{"formula": "RhCuSe4", "sg": "P2/m", "case": "(100) surface, 19.2 Å film", "xc": "r²SCAN", "density of states within about 0.2 eV of the Fermi level [states/eV per atom]": 0.460}
{"formula": "Pd3Au2AgSn6", "sg": "C2/m", "case": "(100) surface, 19.8 Å film", "xc": "HSE", "density of states within about 0.2 eV of the Fermi level [states/eV per atom]": 0.307}
{"formula": "Rb2NaMnF6", "case": "thin (100)-oriented layer, about 12 Å thick, with Br for the outermost F", "xc": "GGA-PBEsol", "density of states within about 0.2 eV of the Fermi level [states/eV per atom]": 0.171, "spin polarisation near the Fermi level [%]": 77.41, "largest spin moment on one atom [μB]": 3.716}
{"formula": "Ca5Au4Ge(110) surface", "sg": "P4/mmm, #123", "case": "10.0 Å film", "xc": "GGA-PBEsol", "density of states within about 0.2 eV of the Fermi level [states/eV per atom]": 0.585}
{"formula": "rutile WO2", "sg": "P42/mnm", "xc": "OFR2", "density of states within about 0.2 eV of the Fermi level [states/eV per atom]": 0.257}
{"formula": "vanadium(IV) oxide (VO2)", "sg": "Cmcm, #63", "case": "(110) slab, 14.0 Å film", "xc": "WC", "density of states within about 0.2 eV of the Fermi level [states/eV per atom]": 0.536, "spin polarisation near the Fermi level [%]": 99.99, "largest spin moment on one atom [μB]": 1.623}
{"formula": "ZrTa2C", "sg": "Cmmm", "case": "(100) surface, 9.6 Å film", "xc": "r2SCAN+rVV10", "density of states within about 0.2 eV of the Fermi level [states/eV per atom]": 0.639}
{"formula": "Ag5Cu3", "sg": "I4mm, #107", "xc": "GGA-PBEsol", "density of states within about 0.2 eV of the Fermi level [states/eV per atom]": 0.253, "shear modulus (Hill average) [GPa]": 37.29, "Young's modulus (Hill average) [GPa]": 102.3, "elastic constant C11 [GPa]": 163.0, "elastic constant C12 [GPa]": 116.7, "elastic constant C13 [GPa]": 121.9}
{"formula": "Y5CN4", "sg": "R-3m", "case": "(11-20) surface, 3.4 Å film", "xc": "r²SCAN", "density of states within about 0.2 eV of the Fermi level [states/eV per atom]": 0.174}
{"formula": "ZrRhZnIn(110) surface", "sg": "F-43m, #216", "case": "6.9 Å film", "xc": "r2SCAN+SOC", "density of states within about 0.2 eV of the Fermi level [states/eV per atom]": 0.674}
{"formula": "Ti4TaRu5(110) surface", "sg": "P4/mmm, #123", "case": "8.7 Å film", "xc": "AM05", "density of states within about 0.2 eV of the Fermi level [states/eV per atom]": 0.721}
{"formula": "TiNb3CN3(11-20) surface", "sg": "R3m, #160", "case": "4.6 Å film", "xc": "GGA-PBEsol", "density of states within about 0.2 eV of the Fermi level [states/eV per atom]": 0.613}
{"formula": "beta-LiSn(001) surface", "sg": "I41/amd, #141", "case": "17.1 Å film", "xc": "GGA-PBEsol", "density of states within about 0.2 eV of the Fermi level [states/eV per atom]": 0.411}
{"formula": "Sc3BiTe2(110) surface", "sg": "I4/mmm, #139", "case": "11.7 Å film", "xc": "HSEsol", "density of states within about 0.2 eV of the Fermi level [states/eV per atom]": 0.505}
{"formula": "Hf5Ru4Co(101) surface", "sg": "P4/mmm, #123", "case": "9.4 Å film", "xc": "HISS", "density of states within about 0.2 eV of the Fermi level [states/eV per atom]": 0.203}
{"formula": "MgLa2Al(110) surface", "sg": "P4/mmm, #123", "case": "8.0 Å film", "xc": "HSE", "remark": "doubtful: the cells may differ in a second way, such as a distortion that only some of them made, so their differences needn't come from the stated change", "density of states within about 0.2 eV of the Fermi level [states/eV per atom]": 0.725}
{"formula": "MnNi5", "sg": "P-62m", "xc": "optB88-vdW", "density of states within about 0.2 eV of the Fermi level [states/eV per atom]": 1.375, "spin polarisation near the Fermi level [%]": -39.96, "largest spin moment on one atom [μB]": 3.028}
{"formula": "Ta3Nb3Pt2", "sg": "R32, #155", "xc": "HSE", "density of states within about 0.2 eV of the Fermi level [states/eV per atom]": 0.784}
{"formula": "Y3PdZn3Ge2", "sg": "P-62m, #189", "xc": "r²SCAN", "density of states within about 0.2 eV of the Fermi level [states/eV per atom]": 0.354}
{"formula": "YNiSiN", "sg": "P4/nmm", "case": "(100) surface, 7.2 Å film", "xc": "r²SCAN", "density of states within about 0.2 eV of the Fermi level [states/eV per atom]": 0.540}
{"formula": "NbCuAl", "sg": "I4mm, #107", "xc": "r2SCAN+SOC", "density of states within about 0.2 eV of the Fermi level [states/eV per atom]": 0.411, "mean Fermi velocity [10⁵ m/s]": 4.997}
{"formula": "Sc5GeS4(110) surface", "sg": "I4/m, #87", "case": "11.7 Å film", "xc": "GGA-PBEsol", "density of states within about 0.2 eV of the Fermi level [states/eV per atom]": 0.478}
{"formula": "TiNiAl2", "sg": "P4/mmm, #123", "xc": "HSE", "density of states within about 0.2 eV of the Fermi level [states/eV per atom]": 0.326, "mean Fermi velocity [10⁵ m/s]": 5.880}
{"formula": "BaSrAg2Zn2(11-20) surface", "sg": "P-3m1, #164", "case": "6.9 Å film", "xc": "optB88-vdW", "remark": "doubtful", "density of states within about 0.2 eV of the Fermi level [states/eV per atom]": 0.616}